First-principles data

When NiTaGe (Pnma) is calculated with rSCAN, the density of states N(E) averaged over approximately EF ± 0.4 eV is 0.525 states/eV per atom.
We ran r2SCAN on ordered Hg0.2Zn0.8Te (I-4m2) (remark: without LO-TO splitting) and found that its highest Γ-point phonon frequency is 194 1/cm.
We ran r2SCAN on In2SbBi (I-42d) and found that its formation energy per atom is -0.16 eV atom⁻¹.
When BaAs (P-6m2) is calculated with LDA (remark: without LO-TO splitting), the highest Γ-point phonon frequency is 192 1/cm.
When KMg2GaO4 (I-42m) is calculated with PBEsol (remark: doubtful), the hole effective mass mh* harmonically averaged over directions is 1.719 m_0.
We ran r2SCAN+D3(BJ) on WTaSe3Te (P3m1) (shear strain of +1.5% between the [0001] and [1-100] directions) and found that its lowest ω_opt(Γ) (< 0 if imaginary) is 19.32 1/cm.
When Ni3Ti (Pm-3m) (cell parameters taken from TiIr3) is calculated with r2SCAN (remark: doubtful: the average over energy may be far from the value at the Fermi level itself, and can even change the other way), the density of states N(E) averaged over approximately EF ± 0.2 eV is 0.776 states/eV per atom and the mean Fermi speed is 1.333 10⁵ m/s.
When VLiF6 (C2/m) is calculated with HSE06, the calculated smallest valence-to-conduction band gap at the same k-point is 4.897 eV.